Computed values

non-crystalline InGaZnO4 formed by cooling at 270 kelvin per picosecond, O atom (bonded to 2 In and 2 Zn; 3.33 Å from the defect) at an O vacancy holding one H (charge -1; as H on metal; the missing O was bonded to 2 In and 2 Ga; nearest metals Ga at 2.1 Å, In at 2.4 Å, Ga at 2.4 Å, In at 2.8 Å and In at 3.2 Å); DFT-r2SCAN (remark: not checked against measurements; a learned potential made the glass; it may ionize in a larger cell; metals trap two of the electrons, and in HSE06 such forms are almost never as stable as charge +1; includes a lasting rearrangement of the glass; without the cell's charged background, about 0.2 eV higher per unit of positive charge; with the core hole its sign may differ); initial-state O 1s core-level binding energy shift relative to the O average in the defect-free film 0.52 eV; initial-state O 1s core-level binding energy shift relative to the same atom in the defect-free structure -0.09 eV